compound  system  method  remark  O 1s binding energy shift in the initial-state approximation, relative to the O mean in the pristine film [eV]  initial-state O 1s core-level shift (CLS) from the same atom's binding energy in the pristine structure [eV]
amorphous phase of InGaZnO<sub>4</sub> (3 K/ps quench)  O atom (bonded to 1 In, 1 Ga and 1 Zn; 3.38 Å from the defect) at an O vacancy holding two H (charge 0; as two H on metals; the missing O was bonded to 2 In and 1 Ga; nearest metals Ga at 1.9 Å, In at 2.0 Å, In at 2.5 Å, Zn at 3.1 Å and Ga at 3.4 Å)  r2SCAN meta-GGA  not checked against measurements; a learned potential made the glass; with the core hole its sign may differ  -0.29  -0.06